Calculated properties

ordered YInSe2.5S0.5 (Cm), ε_[001] = -3%, uniaxial; r²SCAN+D3(BJ); lowest ω_opt(Γ) (< 0 if imaginary) 26.20 cm-1